First-principles data

wurtzite GaN (P63mc), Cd on Ga's site next to Mn on Ga's site, charge +1, spin 1, about Cs symmetry, nucleus: Ga with 4 N at 1.93 to 2.04 Å, 3.18 Å from the atom with the most spin
functional: DD-PBE0 on HSE06 geometries
⁶⁹Ga quadrupolar coupling constant CQ: 25.8 MHz
N↑ − N↓ in the atom's Voronoi cell: 0.007 electrons